First-principles data

1. (0001) surface of ruthenium, initially bare, with 7.9 chlorine atoms added per square nanometer, recoil ejection of RuCl from the surface, kick along the outward normal to the group fragment of 1 Ru and 1 Cl as a whole with ligands that it shared with its neighbours, which has 9 Ru-Ru, 2 Ru-Cl and 2 Cl-Ru bonds to the surface and whose Ru lies 2.09 Å below the highest atom, 0.76 nm² cell at 0 K: RPBE on r²SCAN geometries (remark: the same calculation in r2SCAN missed its lab check on differences between elements' cohesive energies) frozen-atom removal energy (to take neutral fragment of 1 Ru and 1 Cl far away with every atom frozen) 6.79 eV